DFT results

Within HSE06, a vacancy of B in h-BN (P63/mmc) (net spin 1 μB at charge -2 and 0 μB at charge -3, in a metastable form at charge -2) (remark: an unsure charge correction) is found to have a configuration-coordinate difference ΔQ between the q = -2 and q = -3 equilibrium geometries of 4.76 amu^½ Å and a largest single-atom relaxation between charge states -2 and -3 of 0.84 Å.
Within DD-r2SCAN, F on O's site next to a vacancy of O in alpha-quartz SiO2 (P3221) (net spin 1 μB at charge 0 and 0 μB at charge -1, in a metastable form at charge -1) is found to have a configuration-coordinate difference ΔQ between the q = 0 and q = -1 equilibrium geometries of 2.63 amu^½ Å and a largest single-atom relaxation between charge states 0 and -1 of 0.33 Å.
Within r²SCAN, Ga replacing Si adjacent to vanadium replacing Si in 4H-SiC (P6_3mc) (on the hexagonal site of Si and the quasi-cubic site of Si, net spin 0 μB at charge 0 and 1 μB at charge -1) is found to have a configuration-coordinate difference ΔQ between the q = 0 and q = -1 equilibrium geometries of 0.60 amu^½ Å and a largest single-atom relaxation between charge states 0 and -1 of 0.06 Å.
N on O's site next to interstitial H in bixbyite In2O3 (Ia-3) (net spin 0 μB at charge +2 and 1 μB at charge +1, in a metastable form at charge +2) was studied in HSE06 (remark: one charge is never the lowest (negative U)), where its configuration-coordinate difference ΔQ between the q = +2 and q = +1 equilibrium geometries equals 5.66 amu^½ Å and its largest single-atom relaxation between charge states +2 and +1 equals 0.86 Å.
interstitial H near the interfaces of ZrO2 on an interfacial SiO2 layer on Si(001) (1.0 Å into the amorphous ZrO2 from interface 3, the second interface of SiO2 with ZrO2, bonded to 1 O at charge +1, bonded to 2 Zr at charge -1) was studied in HSE06 (remark: one site in one model; one charge is only metastable; the H stays a proton, with its electrons on the stack's own atoms; this method missed its lab check; includes rebonding), where its configuration-coordinate difference ΔQ between the +1 and 0 charge states equals 6.1 amu^½ Å.
Mg replacing Zn adjacent to F at an interstitial site in monoclinic InGaZnO4 (P2/m) (with its cations ordered, net spin 1 μB at charge 0 and 0 μB at charge -1) was studied in DD-r2SCAN (remark: the same atoms are lower as another defect), where its configuration-coordinate difference ΔQ between the q = 0 and q = -1 equilibrium geometries equals 5.24 amu^½ Å and its largest single-atom relaxation between charge states 0 and -1 equals 0.54 Å.
An O interstitial in monoclinic Ga2O3 (net spin 0 μB at charge 0 and 1 μB at charge -1, in a metastable form at charge 0) was studied in HSE06 (remark: one charge is never the lowest (negative U)), where its configuration-coordinate difference ΔQ between the q = 0 and q = -1 equilibrium geometries equals 6.01 amu^½ Å and its largest single-atom relaxation between charge states 0 and -1 equals 0.89 Å.
Within HISS, Si on Al's site in alpha-Al2O3 (R-3c) (net spin 1 μB at charge 0 and 0 μB at charge -1, in a metastable form at charge -1) (remark: one charge is never the lowest (negative U)) is found to have a configuration-coordinate difference ΔQ between the q = 0 and q = -1 equilibrium geometries of 1.80 amu^½ Å and a largest single-atom relaxation between charge states 0 and -1 of 0.18 Å.